ωB97M-V//r2SCAN+rVV10 predicts that the reaction O-Cr(C5H5)* + H2O → O-Cr(OH)* + CpH (co-reactant's ligand exchange; following O-H* + CrCp2 → O-Cr(C5H5)* + CpH; the grafted Cr is bonded to one O and one OH of the surface) on α-cristobalite SiO2(101) with 4.9 single silanols per nm² (1.63 nm² cell) (remark: r2SCAN+rVV10 missed its lab check on barriers; a lower path may exist) has an activation barrier (from the adsorbed state) of 1.26 eV, a transition-state energy (relative to the separated reactants) of 0.45 eV, a reverse barrier (from the adsorbed products) of 0.90 eV and an overall barrier (largest rise from any state to a later one, desorption included) of 1.54 eV.